DFT results

At the LDA (VWN) level, Mn₄MoTi [F4̄3m] shows a D(E) averaged from about 0.4 eV below to about 0.4 eV above E_F of 1.462 states/eV per atom.
At the DFT (r2SCAN) level, Pt2S2SeTe [Cm] (remark: doubtful: the average over energy may be far from the value at the Fermi level itself, and can even change the other way) shows a D(E) averaged from about 0.4 eV below to about 0.4 eV above E_F of 0.175 states/eV per atom.
According to DFT (PBEsol), a manganese-on-scandium substitution (MnSc) in ScUS₃ [Cmcm] (1 of 6 replaced) has a D(E) averaged from about 0.4 eV below to about 0.4 eV above E_F of 1.313 states/eV per atom, a degree of spin polarisation around E_F of 79.42 %, a total spin moment per cell of 18.61 μ_B and a largest local magnetic moment (spin contribution) of 3.671 μ_B.
According to mBEEF, Al₆Au₃Ag₅ [Amm2] has a D(E) averaged from about 0.4 eV below to about 0.4 eV above E_F of 0.219 states/eV per atom.
At the vdW-DF2 level, a neutral Sn vacancy (next to 12 Ag) in Ag11CuSn3Sb [Pmm2] (32-atom cell) shows a D(E) averaged from about 0.4 eV below to about 0.4 eV above E_F of 0.294 states/eV per atom.
According to DFT (LDA), SnSi₅C₂ [Pmm2] has a D(E) averaged from about 0.4 eV below to about 0.4 eV above E_F of 0.293 states/eV per atom.
According to r2SCAN+SOC, an antimony-on-niobium substitution (SbNb) (next to 2 C and 4 N) in Nb₃TiC₂N₂ [I4/mmm] (1 of 12 replaced) has a D(E) averaged from about 0.4 eV below to about 0.4 eV above E_F of 0.375 states/eV per atom.
At the GAM level, O substituting for C in Mo2Ga2C [P63/mmc] (12.5% O) shows a D(E) averaged from about 0.4 eV below to about 0.4 eV above E_F of 0.416 states/eV per atom.
According to DFT (PBEsol), neutral lutetium on the radium site (LuRa) in MoLuRa₂O₆ [Fm3̄m] (40-atom supercell) has a D(E) averaged from about 0.4 eV below to about 0.4 eV above E_F of 0.433 states/eV per atom.
According to DFT (PBEsol), a titanium-on-molybdenum substitution (TiMo) in Mo₂WTaN₄ [P3̄m1] (1 of 8 replaced) has a D(E) averaged from about 0.4 eV below to about 0.4 eV above E_F of 0.329 states/eV per atom.
According to hybrid DFT (HSE06), neutral germanium on the gallium site (GeGa) (site 3 of 3) in Ga₄ZnSr₂Ge₃ [P4̄m2] (30-atom supercell) has a D(E) averaged from about 0.4 eV below to about 0.4 eV above E_F of 0.227 states/eV per atom.
According to DFT (PBEsol), a thallium-on-tin substitution (TlSn) (next to 1 Ge and 3 Sn) in Sn₅Ge₄Si₃ [Cm] (1 of 15 replaced) has a D(E) averaged from about 0.4 eV below to about 0.4 eV above E_F of 0.200 states/eV per atom.
At the optB86b-vdW level, Rh₆HfSb [P4/mmm] shows a D(E) averaged from about 0.4 eV below to about 0.4 eV above E_F of 0.757 states/eV per atom.
At the TASK level, a gallium-on-aluminum substitution (GaAl) (12-fold site) in Al₃C [R3̄m] (1 of 21 replaced) shows a D(E) averaged from about 0.4 eV below to about 0.4 eV above E_F of 0.211 states/eV per atom.
At the HSE03 level, neutral nickel on the cerium site (NiCe) in ZnNiCe [P6̄2m] (27-atom supercell) shows a D(E) averaged from about 0.4 eV below to about 0.4 eV above E_F of 1.008 states/eV per atom.
According to MS-B86bl, Hf4SnC2Bi [P-6m2] (remark: doubtful) has a D(E) averaged from about 0.4 eV below to about 0.4 eV above E_F of 0.379 states/eV per atom.
At the MGGAC level, a lanthanum substitutional (LaW) (14-fold site) in β-W (1 of 32 replaced) shows a D(E) averaged from about 0.4 eV below to about 0.4 eV above E_F of 0.482 states/eV per atom.
At the TM level, a neutral Fe vacancy (next to 6 Fe and 8 Ti) in Ti4Fe5Al [P4/mmm] (40-atom cell) shows a D(E) averaged from about 0.4 eV below to about 0.4 eV above E_F of 0.635 states/eV per atom.
According to DFT (PBEsol), a sodium-on-titanium substitution (NaTi) (next to 10 Pd and 4 Ti) in Pd₅Ti₃ [P4/mmm] (1 of 12 replaced) has a D(E) averaged from about 0.4 eV below to about 0.4 eV above E_F of 0.793 states/eV per atom.
According to TM, In3Au2P5 [C2/m] has a D(E) averaged from about 0.4 eV below to about 0.4 eV above E_F of 0.447 states/eV per atom.
According to HISS, AuY₈Ge₅ [I4̄] has a D(E) averaged from about 0.4 eV below to about 0.4 eV above E_F of 0.374 states/eV per atom.
According to DFT (r2SCAN), La2In [Pnma] has a D(E) averaged from about 0.4 eV below to about 0.4 eV above E_F of 1.043 states/eV per atom.
At the HSE03 level, an iodine-on-selenium substitution (ISe) in Sc₅CSe₄ [I4/m] (1 of 12 replaced) shows a D(E) averaged from about 0.4 eV below to about 0.4 eV above E_F of 0.427 states/eV per atom.
At the DFT (r2SCAN) level, Cl substituting for Te in Y6RhTe2 [P31m] (1 in 6) (remark: doubtful: the cells may differ in a second way, such as a distortion that only some of them made, so their differences needn't come from the stated change) shows a D(E) averaged from about 0.4 eV below to about 0.4 eV above E_F of 0.880 states/eV per atom.
According to r2SCAN+SOC, a bismuth-on-antimony substitution (BiSb) in Hf₄SbAs₂P [P6̄m2] (1 of 4 replaced) has a D(E) averaged from about 0.4 eV below to about 0.4 eV above E_F of 0.279 states/eV per atom.
According to M11-L, Al₂AuNb [P4/mmm] has a D(E) averaged from about 0.4 eV below to about 0.4 eV above E_F of 0.287 states/eV per atom.
According to hybrid DFT (HSE06), La2CuO4 [Cmce] has a D(E) averaged from about 0.4 eV below to about 0.4 eV above E_F of 0.106 states/eV per atom.
According to hybrid DFT (HSE06), Al₃TaLaSr₃O₁₂ [Amm2] has a D(E) averaged from about 0.4 eV below to about 0.4 eV above E_F of 0.306 states/eV per atom.
According to SOGGA11, a selenium-on-nitrogen substitution (SeN) (site 1 of 4) in TiHf₆N₇ [R3̄m] (doped with 4.76% selenium) has a D(E) averaged from about 0.4 eV below to about 0.4 eV above E_F of 0.338 states/eV per atom.
At the DFT (LDA) level, Sn₃Ru₄Sc [I4/mmm] (remark: doubtful) shows a D(E) averaged from about 0.4 eV below to about 0.4 eV above E_F of 0.330 states/eV per atom.
At the r2SCAN+D3(BJ)-ATM level, Zr₃Sc₂CaN₆ [P1̄] shows a D(E) averaged from about 0.4 eV below to about 0.4 eV above E_F of 0.200 states/eV per atom.
At the HSE03 level, a nitrogen-on-oxygen substitution (NO) (site 3 of 3) in Nb₄Ba₃KO₁₂ [P4/mmm] (1 of 24 replaced) shows a D(E) averaged from about 0.4 eV below to about 0.4 eV above E_F of 0.187 states/eV per atom.